Simulation summary

With r²SCAN, we obtain for the (203) surface of Li2MgO2 (P42/nmc) a surface formation energy of 1.04 J m⁻².

Calculations on a (0001)-oriented surface of ZrNTe (R-3m, No. 166) with r²SCAN yield a surface formation energy of 0.03 J m⁻².

With r²SCAN, we obtain for the (001) surface of Mn8Sn5 (Pnma) a surface formation energy of 0.89 J m⁻².

Calculations on the (102) surface of SrZnSe2 (Pnma) with r²SCAN yield a surface formation energy of 0.49 J m⁻².

With r²SCAN, we obtain for a (1 1 -2)-oriented surface of cobalt nickel silicide CoNi7Si8 (P-1, No. 2) (spin-restricted) a surface formation energy of 2.08 J m⁻².

With r2SCAN+rVV10, we obtain for a (1 1 2)-oriented surface of potassium hafnium oxide K2HfO3 (Immm, No. 71) a surface formation energy of 0.56 J m⁻².

With r²SCAN, we obtain for a (21-30)-oriented surface of Mg-Zr-Rh compound MgZrRh2 (P6_3/mmc, No. 194) a surface formation energy of 1.64 J m⁻².

Calculations on a (0 0 1)-oriented surface of cesium carbide Cs3C14 (P-1, No. 2) with r2SCAN+rVV10 yield a surface formation energy of 0.18 J m⁻².

Calculations on the (01-18) surface of CuBe3AlO5 (R3m) with r²SCAN yield a surface formation energy of 1.62 J m⁻².

With r²SCAN, we obtain for a (0 1 1)-oriented surface of hafnium tungsten nitride HfW2N4 (Pnnm, No. 58) a surface formation energy of 2.60 J m⁻².

Calculations on a (1 0 0)-oriented surface of ordered Mg0.3Zn0.7F2 (Cmmm, No. 65) with r²SCAN yield a surface formation energy of 0.62 J m⁻².

With r²SCAN, we obtain for a (1 0 0)-oriented surface of titanium aluminum silicide Ti4Al3Si5 (Amm2, No. 38) a surface formation energy of 1.78 J m⁻².

Calculations on a (2 1 1)-oriented surface of Sr2ScAsO6 (Fm-3m, No. 225) with r²SCAN yield a surface formation energy of 1.66 J m⁻².

With r²SCAN, we obtain for a (1 0 2)-oriented surface of Sc-Os compound Sc2Os (Pnma, No. 62) a surface formation energy of 1.37 J m⁻².

With r2SCAN+rVV10, we obtain for a (01-11)-oriented surface of SF6 (P-3m1, No. 164) a surface formation energy of 0.10 J m⁻².

With r2SCAN+rVV10, we obtain for a (01-18)-oriented surface of Ca16Bi12Sc15NbS20 (R3m, No. 160) a surface formation energy of 0.63 J m⁻².